Simulation summary

At the HSE06 level, monoclinic intermetallic Ir4In3Pb3 (space group P2/m, #10) shows a computed bandgap energy of 0.00 eV.

At the BEEF-vdW level, monoclinic SnPTe3 (space group Pm, #6) (Pm order with 67% unlike pairs) shows a computed bandgap energy of 0.00 eV.

According to r2SCAN, tetragonal intermetallic HfPt7 (space group I4/mmm, #139) has a computed bandgap energy of 0.00 eV.

According to r2SCAN, rhombohedral NaHoO2 (sodium holmium oxide) (space group R-3m, #166) has a computed bandgap energy of 2.65 eV.